First-principles data

Si2CN4 in Aea2, Fe on C's site by DD-RSH-CAM (remark: not converged with the cell's size; less sure for a partly filled d or f shell; the carriers may be the host's own; a charge may not be stable; this method missed its lab check) → (+2/+1) double donor level above the valence band 0.31 eV, (+2/+1) double donor level below the conduction band 7.15 eV
a single Sb adatom on Fe(100) by transition-state theory on RPBE (remark: the same calculation in r2SCAN+rVV10 missed its lab check on barriers) → surface-diffusion hop rate per path, lowest-barrier direction, 25 °C 0.0030 s⁻¹, surface-diffusion hop rate per path, lowest-barrier direction, 100 °C 3.2 s⁻¹, surface-diffusion hop rate per path, lowest-barrier direction, 250 °C 9000 s⁻¹, surface-diffusion hop rate per path, lowest-barrier direction, 400 °C 740000 s⁻¹